First-principles data

Zn6SSe2Te3 (P3m1), neutral vacant zinc site (site 1 of 6), 36-atom supercell, referenced to the pure elements
functional: MACE-MPA-0 (machine-learned potential)
ΔEf: 1.83 eV

PtSnZr2Se8 (P3m1), neutral vacant selenium site (site 8 of 8), 36-atom supercell, referenced to the pure elements
functional: PET-OMat-S (machine-learned potential)
remark: doubtful: it includes the strain energy of another functional's geometry
ΔEf: 1.57 eV

Hf2CSe (P63/mmc), neutral Se-on-C antisite, 32-atom cell, from the pure elements
functional: HSE06
remark: doubtful: it includes the strain energy of another functional's geometry
ΔEf: 2.44 eV

Co5Fe9Mn2 (P4/mmm), neutral vacant manganese site (site 1 of 2), 32-atom supercell, referenced to the pure elements
functional: PBEsol
ΔEf: 1.63 eV

MoW2Ta (P4mm), neutral tantalum on the tungsten site (8-fold site), 32-atom supercell, referenced to the pure elements
functional: PBEsol
ΔEf: -0.23 eV

AgRbI2 (I-4m2), neutral silver self-interstitial, 36-atom supercell, referenced to the pure elements
functional: r²SCAN+rVV10
ΔEf: 2.09 eV

Rh2SrB2N (I4/mmm), neutral vacant boron site, 30-atom supercell, referenced to the pure elements
functional: TM
remark: doubtful: it includes the strain energy of another functional's geometry
ΔEf: 4.13 eV

Pb6YSr (Fm-3m), neutral strontium on the lead site, 32-atom supercell, referenced to the pure elements
functional: WC
remark: doubtful: it includes the strain energy of another functional's geometry
ΔEf: -0.32 eV